{"formula": "SrPdF6", "sg": "Fm-3m, No. 225", "case": "+3% biaxial strain in the (001) plane", "xc": "r2SCAN+D3(BJ)", "volume [Å³ per atom]": 20.9}
{"formula": "SnGe6C", "sg": "Pm", "xc": "GFN1-xTB (tight binding)", "DOS near EF (about ±0.4 eV) [states/eV per atom]": 0.148, "highest Gamma-point phonon wavenumber of the calculated cell [cm^-1]": 489.2}
{"formula": "CuAg7P4", "sg": "P-43m, No. 215", "xc": "PET-MAD-S 1.6 (machine-learned potential)", "transverse elastic wave velocity in the polycrystal [km s⁻¹]": 1.830, "Debye temperature from elastic constants [K]": 234.4}
{"formula": "Mg2BeHg3Te6", "sg": "P3m1, No. 156", "xc": "r2SCAN", "harmonic mean of the directional hole effective masses [m_e]": 0.126}
{"formula": "FeRhNi4", "sg": "Amm2, No. 38", "xc": "PBEsol+DMFT", "maximum long-time d-shell magnetic moment in the paramagnetic phase [μB]": 2.576, "largest instantaneous d-shell magnetic moment [μB]": 2.800}
{"formula": "ZrGaTl2", "sg": "I4/mmm, No. 139", "xc": "PBEsol", "formation energy [eV per atom]": -0.11}
{"formula": "TaNb2AsBi2", "sg": "Imm2, No. 44", "xc": "HSE06", "volume [Å³ per atom]": 20.8}
{"formula": "NbTaMo4", "sg": "Cmmm", "xc": "HSE06", "volume [Å³ per atom]": 16.1}